Within r²SCAN, YLuSi<sub>2</sub>O<sub>7</sub> (space group C2) (remark: doubtful: it includes the strain energy of another functional's geometry) is found to have a formation energy of -3.53 eV/atom.
Zn3SSe2 (space group P3m1) was studied in PET-MAD-S 1.6+D3(BJ) (machine-learned potential), where its formation energy equals -0.91 eV/atom.
orthorhombic perovskite ScAlO<sub>3</sub> was studied in MACE-MPA-0 (machine-learned potential), where its formation energy equals -3.42 eV/atom.
Within PW91, PdNiGeSi (space group Pmn21) (remark: doubtful: it includes the strain energy of another functional's geometry) is found to have a formation energy of -0.40 eV/atom.